DFT results

With B3LYP-D4/C-PCM with no outer waters, we obtain for [Zn(H2P2O7)(H2O)4](aq) (octahedral, singlet, ligand bound by 2 phosphoryl O, protonated at phosphoryl O ×2; ligand, in any protonation state: pyrophosphate) a highest harmonic vibrational frequency of 3828 cm^-1.

Calculations on a gallium-site vacancy next to an indium atom occupying a gallium lattice site in alpha-gallium nitride (in the most stable geometry along its diffusion pathway) with r2SCAN (remark: a rival form or path lies close; not checked against measurements) yield an Ω_rel for q = -3 with EF at the valence-band maximum of 11.4 Å3 and an Ω_rel for q = -3 with EF at the conduction-band minimum of -5.7 Å3.

With HSE06 ΔSCF, we obtain for a Si atom (bonded to 4 Si at 2.35 to 2.36 Å; 8.6 Å into the Si from the interface) in a stack of HfO2 on Si(001) (remark: atoms' shifts narrowly missed their lab check; one small model of the interface; the frozen core made Si's shifts 12% too large in test molecules) a Si 2p CLS vs. mean BE inside the Si of 0.01 eV.

With B2GP-PLYP-D3(BJ)//ωB97X-D3(BJ), we obtain for the gas-phase DEA reaction ICl3 + e⁻ → ICl2⁻ + Cl (remark: not checked against measurements) a thermodynamic energy threshold E_thr at 0 K of -2.93 eV.